Simulation summary

[r²SCAN+rVV10] α-cristobalite SiO2(101) with a single-silanol density of 4.9 nm⁻², reaction O-H* + InCl3 → O-InCl2* + HCl (first ligand exchange), computational cell spanning 1.63 nm^2: saddle-point distance R(H···Cl) of the bond formed in the reaction = 1.37 Å, saddle-point distance R(In···O) of the bond formed in the reaction = 2.06 Å, TS bond length of the scissile O-H bond = 1.50 Å, TS bond length of the scissile In-Cl bond = 3.11 Å